Calculated properties

Formula  Case  Method  Remark  Result
the reaction Ru(C6H6)(chd)* → Ru(cyclo[CCHCHCHCHCH])(chd)* + H* on Ru(0001) precovered with 7.5 O per nm²  1.59 nm² cell, chd: 1,3-cyclohexadiene  harmonic transition-state theory on RPBE//rev-vdW-DF2  the barrier may be too high, as the path starts above the reactants' lowest state; may be too fast, as any rise to the separated fragments isn't counted; the reactant is unbound in this method, so this means little  log₁₀ of the forward rate constant k_f (s⁻¹) at 200 °C 5.7; log₁₀ of the forward rate constant k_f (s⁻¹) at 300 °C 7.0; log₁₀ of the forward rate constant k_f (s⁻¹) at 400 °C 8.0
loss of one Cl atom from adsorbed AlH2Cl to the Mo(110) surface, leaving AlH2* and Cl*  -  harmonic transition-state theory on optB88-vdW//rev-vdW-DF2  the same calculation in rev-vdW-DF2 missed its lab check on barriers; no saddle, as the path falls straight to the products  log₁₀ of the forward rate constant k_f (s⁻¹) at 200 °C 12.1; log₁₀ of the forward rate constant k_f (s⁻¹) at 300 °C 12.1; log₁₀ of the forward rate constant k_f (s⁻¹) at 400 °C 12.1; base-10 logarithm of the per-site reverse rate constant in s⁻¹ at 300 °C and unit coverages 10.3; log10 of the reaction probability per incident gas molecule at 300 °C 0.0